Simulation summary

compound & space group & method & density of electronic states g(E) within roughly 0.2 eV on either side of the Fermi level [states/eV per atom] \\
\hline
tetragonal In2AlGaSe4 & I-42m & r²SCAN & 0.031 \\
tetragonal ordered Ta0.375Nb0.625 & P4/mmm & r2SCAN+D3(BJ)+SOC & 1.414 \\